Calculated properties

Task: estimate the PBEsol result for fluorite-type SrCl2 (space group Fm-3m) (-3% biaxial strain in the (001) plane).
Answer: D_calc 3.322 g/cm³, mean nearest-neighbor separation 2.954 Å, distance from chlorine to the closest atom in its first coordination shell 2.954 Å, d_max from Cl to its first coordination shell 2.954 Å and out-of-plane strain ε_⊥ for the (001) orientation 1.899 %
In experiments on unstrained SrCl2 (fluorite, Fm-3m), the density is 3.052 g/cm³ (300 K, X-ray density).

Task: estimate the LDA result for ZrMg2O4 (space group C2/m).
Answer: atomic volume 12.4 Å3/atom

Q: What does r2SCAN+D3(BJ) give for Sn3TiSe8 (space group P2/m)?
A: The N(E) within ~0.4 eV of E_F is 0.250 states/eV per atom.

Task: estimate the HSE06 result for Cd7S2Se2Te3 (space group R3m).
Answer: computed bandgap energy 0.85 eV

Q: What does r²SCAN give for BaCoPtP2 (space group I-4m2) (remark: without LO-TO splitting)?
A: The highest phonon wavenumber at q = 0 (without LO–TO splitting) is 351 cm^-1.

Q: What does PBEsol give for Sn3Ag (space group P4/mmm)?
A: The N(E) within ~0.2 eV of E_F is 0.451 states/eV per atom, the G_H is 7.49 GPa, the E_Hill is 21.56 GPa, the elastic stiffness c13 is 58.24 GPa, the Drude plasma energy ħω_p averaged over directions is 8.621 eV and the ρ × λ (directional average) is 8.431 10⁻¹⁶ Ω m².

Task: estimate the PBEsol result for Pt3Ca2Si (space group R-3m).
Answer: bulk resistivity × MFP, basal plane 18.56 10⁻¹⁶ Ω m², (ρλ)_c 7.898 10⁻¹⁶ Ω m², ν (Hill average) 0.314, longitudinal sound velocity v_l (polycrystalline) 4.453 km s⁻¹, transverse sound velocity v_t of the polycrystalline aggregate 2.320 km s⁻¹ and Debye temperature from elastic constants 297.2 K

Q: What does HISS give for NiMg (space group P4/mmm)?
A: The N(E) within ~0.2 eV of E_F is 0.229 states/eV per atom and the mean magnitude of the group velocity on the Fermi surface is 9.861 10⁵ m/s.

Task: estimate the HSE06 result for AlInSb2 (space group R3m) ((0001) in-plane biaxial strain of +1.5%).
Answer: computed bandgap energy 0.97 eV

Q: What does LDA give for Zr3S4Te2 (space group P-3m1) (at 6 GPa)?
A: The min. optical phonon freq. at Γ (imag. as negative) is 35.25 cm^-1.

Q: What does PET-OMAD-S (machine-learned potential) give for Si2GeSn (space group Cm) (uniaxial strain ∥ [010]: -1.5%)?
A: The atomic volume is 24.7 Å3/atom.

Q: What does r²SCAN give for InYGe2O7 (space group C2) ((001) in-plane biaxial strain of +1%)?
A: The static dielectric constant κ is 10.3.

Q: What does r²SCAN give for Ga2CuLa (space group R-3m) (constrained to the LaAuGa2 lattice) (remark: without LO-TO splitting)?
A: The highest phonon wavenumber at q = 0 (without LO–TO splitting) is 162 cm^-1.

Q: What does WC give for Ta2WMo2 (space group I4mm) (remark: doubtful: it includes the strain energy of another functional's geometry)?
A: The formation energy from the elements is -0.17 eV/atom.

Q: What does PBEsol+DMFT give for W3VCN (space group Imm2)?
A: The maximum long-time d-shell magnetic moment in the paramagnetic phase is 0.152 μB, the maximum equal-time d-shell moment is 1.790 μB and the effective mass enhancement is 1.115.

Task: estimate the r2SCAN+SOC result for MoRb2Cl4Br2 (space group I4/mmm) (constrained to the Cs2MoCl4Br2 lattice).
Answer: net magnetic moment μ 0.22 μB per atom

Task: estimate the r²SCAN result for Ni2LiSb (space group Fm-3m).
Answer: formation energy from the elements -0.28 eV/atom

Q: What does HSE06 give for MgZn3Se4 (space group R3m)?
A: The computed bandgap energy is 2.50 eV.

Task: estimate the PBEsol result for Co2Ti2Dy (space group Fmmm).
Answer: net magnetic moment μ 0.97 μB per atom

Task: estimate the HSE06 result for YLa3Se6 (space group P3m1).
Answer: min. optical phonon freq. at Γ (imag. as negative) 43.93 cm^-1

Task: estimate the PBEsol result for InTlNa2I4 (space group P2/m) (remark: doubtful).
Answer: effective mass of electrons 0.31 m_0

Q: What does PBEsol give for CaYTeSe (space group R3m)?
A: The bulk resistivity at room temperature is 35.0 uOhm cm.

Task: estimate the HSE06 result for TaLaPO (space group P4/nmm).
Answer: atomic volume 18.6 Å3/atom

Task: estimate the rev-vdW-DF2 result for SnLiCsCl6 (space group P312).
Answer: effective mass of electrons 1.07 m_0

Task: estimate the optB88-vdW result for TlZnCsF4 (space group I4mm) (+3% uniaxial deformation along [001], cell otherwise fixed).
Answer: computed lowest direct band-gap energy E_dir 4.502 eV

Q: What does HISS give for VS2 (space group R3m) (uniaxial strain ∥ [1-100]: -1.2%)?
A: The largest local magnetic moment (spin contribution) is 1.114 μB.

Task: estimate the PBEsol result for AlNi (space group P2_13).
Answer: N(E) within ~0.2 eV of E_F 0.351 states/eV per atom

Task: estimate the HSE06+D3 result for HP1-SiS2 (space group P2_1/c) (uniaxial strain ∥ [010]: +1.6%).
Answer: unit cell dimension a 6.322 Å, cell length b 8.021 Å, cell parameter along the c axis 5.834 Å, D_calc 2.124 g/cm³, mean nearest-neighbor separation 2.123 Å and distance from silicon to the closest atom in its first coordination shell 2.121 Å
In experiments on unstrained SiS2 (orthorhombic, Ibam), the density is 2.02 g/cm³.

Q: What does MS-B86bl give for Bi2Sr3O8 (space group R-3m) (remark: doubtful)?
A: The hole effective mass (harmonic mean over directions) is 0.993 m_0.

Task: estimate the r²SCAN result for MnCdTe2 (space group Pmm2) (remark: not the ground state).
Answer: D_calc 5.211 g/cm³, mean nearest-neighbor separation 2.781 Å, unit cell dimension a 4.576 Å, cell length b 4.576 Å, cell parameter along the c axis 19.29 Å and avg. NN distance at the Mn site (4 neighbors) 2.757 Å

Q: What does LDA give for Ca4NBiTe (space group Cmcm)?
A: The formation energy from the elements is -1.37 eV/atom.

Task: estimate the r²SCAN result for Mn2SnSe4 (space group Cmmm) (on the lattice of Mn2SnS4).
Answer: net magnetic moment μ 0.00 μB per atom